amorphous InGaZnO4 of low density (4.75 g/cm³), Ga atom (bonded to 4 O; 3.25 Å from the defect) at an O vacancy holding one H (charge +1; as H on metal; the missing O was bonded to 2 In and 1 Ga; nearest metals Ga at 1.8 Å, In at 2.3 Å, In at 2.4 Å, Ga at 3.3 Å and Zn at 3.4 Å)
functional: LAK on r²SCAN geometries
remark: such values missed their lab check; a learned potential made the glass; the sign means little, as η is near 1
quadrupole coupling C_Q of ⁷¹Ga: -14.2 MHz